crystal; space group; case; method; remark; charge-state transition level (0/−) referenced to the VBM [eV]; charge-state transition level (0/−) under the CBM [eV]
Cd₄SeS₃; R3m, no. 160; N substitutional on S, at (0, 0, 0.06), Wyckoff 3a; r²SCAN+rVV10 with HSE06 band edges; further charges may be stable; 0.30; 1.41